gaseous tetrakis(diethylamido)hafnium (Hf(NEt2)4), Hf atom (bonded to 4 N), isolated molecular species by HSE06 ΔSCF on r²SCAN+rVV10 geometries (remark: its lab check passed, but lacked some of these elements; its calibration, in a metal, may not carry over; less sure for a transition metal in a compound) => core-level Hf 4f7/2 binding energy (from the vacuum level, calibrated to one measured line) 20.05 eV
amorphous SiO2 with 4.1 OH per nm², Hf atom (bonded to 4 N, and to O of the surface) of intact adsorbed Hf(NEtMe)4, coverage 0.69 per nm² by PBEsol ΔSCF on r²SCAN+rVV10 geometries (remark: its lab check passed, but had no case like this; one small patch, and a learned potential made the glass; the surface is metastable, as it has a lower form; its calibration, in a metal, may not carry over; at best metastable, as a reacted form is lower; less sure for a transition metal in a compound) => core-level Hf 4f7/2 binding energy (from the vacuum level of the adsorbate-free surface, calibrated to one measured line) 20.47 eV
bare monoclinic-phase ZrO2 (-111) substrate, Hf atom (bonded to 3 N and 5 C, and to 2 O of the surface) of intact adsorbed HfCp(NMe2)3, coverage 0.75 × 10¹⁴ cm⁻² by HSE06 ΔSCF on r²SCAN+rVV10 geometries (remark: its lab check passed, but had no case like this; its calibration, in a metal, may not carry over; less sure for a transition metal in a compound) => core-level Hf 4f7/2 binding energy (from the vacuum level of the adsorbate-free surface, calibrated to one measured line) 21.06 eV
hydroxylated monoclinic HfO2 (-111) facet with 2.3 terminal OH and 2.3 μ-OH groups per nm², surface Hf atom (bonded to 6 O, and to O of the adsorbate; 1.6 Å below the adsorbate-free surface's top heavy atom) beside the adsorbed product of the step O-Hf(NEtMe)3* + H2O → O-Hf(NEtMe)2(OH)* + HNEtMe (earlier: Hf(NEtMe)4 binds at O-H and loses NEtMe as HNEtMe), coverage 0.76 × 10¹⁴ cm⁻² by PBEsol ΔSCF on r²SCAN+rVV10 geometries (remark: its lab check passed, but had no case like this; its calibration, in a metal, may not carry over; the product may have lower forms; less sure for a transition metal in a compound) => core-level Hf 4f7/2 binding energy (from the vacuum level of the adsorbate-free surface, calibrated to one measured line) 21.11 eV
Mo(110) slab with a p(2×1) array of O adatoms in threefold-coordinated hollows (½ monolayer), Hf atom (bonded to 4 Cl, and to 2 O of the surface) of intact adsorbed HfCl4, coverage 0.89 × 10¹⁴ cm⁻² by PBEsol ΔSCF on r²SCAN+rVV10 geometries (remark: its lab check passed, but had no case like this; its calibration, in a metal, may not carry over; at best metastable, as a reacted form is lower; less sure for a transition metal in a compound) => core-level Hf 4f7/2 binding energy (from the Fermi level, calibrated to one measured line) 16.36 eV
β-Si3N4(0001) (6.0 NH2/nm², 6.0 NH/nm²), Hf atom (bonded to 4 O, and to N of the surface) of intact adsorbed Hf(OiPr)4, coverage 0.67 × 10¹⁴ cm⁻² by PBEsol ΔSCF on r²SCAN+rVV10 geometries (remark: its lab check passed, but had no case like this; its calibration, in a metal, may not carry over; less sure for a transition metal in a compound) => core-level Hf 4f7/2 binding energy (from the vacuum level of the adsorbate-free surface, calibrated to one measured line) 19.73 eV
bare Al(111), Hf atom (in Cl3Hf; bonded to 3 Cl, and to 3 Al of the surface) of the adsorbed product of the step HfCl4 → HfCl3* + Cl*, coverage 0.91 per nm² by PBEsol ΔSCF on r²SCAN+rVV10 geometries (remark: its lab check passed, but had no case like this; its calibration, in a metal, may not carry over; the product may have lower forms; less sure for a transition metal in a compound) => core-level Hf 4f7/2 binding energy (from the Fermi level, calibrated to one measured line) 15.69 eV
bare W(110) slab, Hf atom (bonded to 4 Cl, and to 4 W of the surface) of intact adsorbed HfCl4, coverage 0.88 × 10¹⁴ cm⁻² by PBEsol ΔSCF on r²SCAN+rVV10 geometries (remark: its lab check passed, but had no case like this; its calibration, in a metal, may not carry over; less sure for a transition metal in a compound) => core-level Hf 4f7/2 binding energy (from the Fermi level, calibrated to one measured line) 15.03 eV
Ru(0001) surface with a 1/4 ML p(2×2) oxygen adlayer in hcp hollow sites, Hf atom (bonded to 4 Cl, and to O of the surface) of intact adsorbed HfCl4, coverage 0.99 × 10¹⁴ cm⁻² by RPBE ΔSCF on r²SCAN+rVV10 geometries (remark: its lab check passed, but had no case like this; its calibration, in a metal, may not carry over; less sure for a transition metal in a compound) => core-level Hf 4f7/2 binding energy (from the Fermi level, calibrated to one measured line) 16.04 eV
Si(100)-(2×1), with one Cl on each dimer atom, Hf atom (in C11H13Hf; bonded to 11 C, and to Cl of the surface) of reacted HfCp2Me2 (split into C11H13ClHf (with Cl from the slab, with no bond to the surface) and CH3 (on Si)), coverage 0.85 per nm² by HSE06 ΔSCF on r²SCAN+rVV10 geometries (remark: its lab check passed, but had no case like this; its calibration, in a metal, may not carry over; other products may be lower; less sure for a transition metal in a compound) => core-level Hf 4f7/2 binding energy (from the vacuum level of the adsorbate-free surface, calibrated to one measured line) 20.82 eV
NH2/H-terminated AlN(10-10) (one NH2 on each top-layer Al, one H on each top-layer N), Hf atom (bonded to 4 Cl, and to 2 N of the surface) of intact adsorbed HfCl4, coverage 1.08 × 10¹⁴ cm⁻² by r²SCAN ΔSCF on r²SCAN+rVV10 geometries (remark: its lab check passed, but had no case like this; its calibration, in a metal, may not carry over; less sure for a transition metal in a compound) => core-level Hf 4f7/2 binding energy (from the vacuum level of the adsorbate-free surface, calibrated to one measured line) 21.04 eV
OH/H-terminated GaAs(110) (one OH on each top-layer Ga, one H on each top-layer As), Hf atom (in C6H18HfN3; bonded to 3 N, and to O of the surface) of the adsorbed product of the step O-H* + Hf(NMe2)4 → O-Hf(NMe2)3* + HNMe2, coverage 0.74 × 10¹⁴ cm⁻² by HSE06 ΔSCF on r²SCAN+rVV10 geometries (remark: its lab check passed, but had no case like this; the surface is metastable, as it has a lower form; its calibration, in a metal, may not carry over; the product may have lower forms; less sure for a transition metal in a compound) => core-level Hf 4f7/2 binding energy (from the vacuum level of the adsorbate-free surface, calibrated to one measured line) 19.85 eV
pristine NiAl (110) facet, Hf atom (bonded to 4 Cl, and to Ni of the surface) of intact adsorbed HfCl4, coverage 1.08 × 10¹⁴ cm⁻² by r²SCAN ΔSCF on r²SCAN+rVV10 geometries (remark: its lab check passed, but had no case like this; its calibration, in a metal, may not carry over; less sure for a transition metal in a compound) => core-level Hf 4f7/2 binding energy (from the Fermi level, calibrated to one measured line) 16.01 eV
4H-SiC(0001) surface with one OH bonded to each topmost Si atom, Hf atom (in C6H18HfN3; bonded to 3 N, and to 3 O of the surface) of the adsorbed product of the step O-H* + Hf(NMe2)4 → O-Hf(NMe2)3* + HNMe2, coverage 1.02 × 10¹⁴ cm⁻² by PBEsol ΔSCF on r²SCAN+rVV10 geometries (remark: its lab check passed, but had no case like this; an idealized termination; its calibration, in a metal, may not carry over; the product may have lower forms; less sure for a transition metal in a compound) => core-level Hf 4f7/2 binding energy (from the vacuum level of the adsorbate-free surface, calibrated to one measured line) 20.03 eV
(111)-oriented CoSi2 with a bare surface ending in the atomic planes Si, Co, Si, Hf atom (bonded to 3 N and 5 C) of intact adsorbed HfCp(NMe2)3, coverage 0.91 × 10¹⁴ cm⁻² by RPBE ΔSCF on r²SCAN+rVV10 geometries (remark: its lab check passed, but had no case like this; its calibration, in a metal, may not carry over; less sure for a transition metal in a compound) => core-level Hf 4f7/2 binding energy (from the Fermi level, calibrated to one measured line) 16.42 eV
hydroxylated α-Al2O3(0001) surface with 15.3 bridging OH groups per nm², Hf atom (bonded to 4 O, and to 3 O of the surface) of intact adsorbed Hf(OMe)4, coverage 0.73 × 10¹⁴ cm⁻² by PBEsol ΔSCF on r²SCAN+rVV10 geometries (remark: its lab check passed, but had no case like this; its calibration, in a metal, may not carry over; less sure for a transition metal in a compound) => core-level Hf 4f7/2 binding energy (from the vacuum level of the adsorbate-free surface, calibrated to one measured line) 19.79 eV